* Hf<sub>2</sub>CN (P-3m1, No. 164): DFT-PBEsol electronic density of states near the Fermi level (within about 0.2 eV) 0.292 states/eV per atom, Fermi velocity averaged over the Fermi surface 5.504 10⁵ m/s
* Li<sub>4</sub>Ta<sub>3</sub>NbO<sub>12</sub> (R3, No. 146): DFT-r2SCAN reciprocal of the direction-averaged inverse hole effective mass 3.044 m_0, energy of mixing ΔE<sub>mix</sub> (reference states: LiNbO<sub>3</sub> and LiTaO<sub>3</sub>, both in space group R3c) 1.426 meV per atom
* PbCdI4 (R-3m), neutral Cd vacancy, 24-atom cell, from the pure elements: PBE+D3 formation energy E<sub>f</sub> 3.3 eV
* beta-BiI, neutral I-on-Bi antisite (I<sub>Bi</sub>) (3-fold site), Bi-rich case, periodic cell with 24 atoms: r2SCAN+rVV10 (remark: doubtful: it includes the strain energy of another functional's geometry) formation energy E<sub>f</sub> 1.7 eV